DFT results

compound  case  functional  remark  reaction enthalpy at 298 K [eV]
reaction Ru(Me-amd)2(CO)2(g) + SiH4(g) → RuSi(s) + 2 CH3NCCH2(g) + 2 HCN(g) + 2 CO(g) + 5 H2(g)  Me-amd: N,N'-dimethylacetamidinate  ωB97M(2) with measured sublimation enthalpies and rev-vdW-DF2's formation energy of the solid  the same calculation in ωB97M-V missed its lab check  6.15
reaction 3 Ir(acac)(CO)2(g) + 10 SiH3Cl(g) → Ir3Si5(s) + 3 CH3C(O)CHCCH2(g) + 5 SiCl2(g) + 3/2 CO2(g) + 9/2 CO(g) + 15 H2(g) + 3/2 H2O(g)  acac: acetylacetonate  CCSD(T) with measured sublimation enthalpies and rev-vdW-DF2's formation energy of the solid  -  7.96
reaction Ti(N(CH3)2)4(g) + 2 SiH3N(CH3)2(g) → TiSi2(s) + 6 CH3NCH2(g) + 6 H2(g)  -  ωB97M(2) with measured sublimation enthalpies and rev-vdW-DF2's formation energy of the solid  the same calculation in ωB97M-V missed its lab check  6.55
the reaction Mo(CH2CHCHCH2)3(g) + 12 O2(g) → Mo(s) + 12 CO2(g) + 9 H2(g)  -  ωB97M-V with measured sublimation enthalpies  this method missed its lab check  -51.79